Calculated properties

orthorhombic Ba2GeO4 (Fddd, No. 70) was studied in r2SCANh, where its theoretical energy gap equals 5.13 eV.